First-principles data

Within r2SCAN+rVV10, one HF molecule on suspended single-layer hexagonal BN containing a triangular four-atom vacancy, one N and its three neighbours removed, with 6 edge atoms each passivated by a single H (at the bottom of the physisorption potential well) is found to have a d(COM–sheet mid-plane) of 1.51 angstrom, a COM-to-defect-center distance projected onto the sheet plane of 1.07 angstrom, an angle between the line from the molecule's F to its H and the normal that points away from the sheet of 132 degrees, a net Bader charge on the molecule of -0.07 e, a shortest contact distance d_min from H in the molecule to N in the sheet of 1.72 angstrom and a shortest contact distance d_min from H in the molecule to B in the sheet of 2.16 angstrom.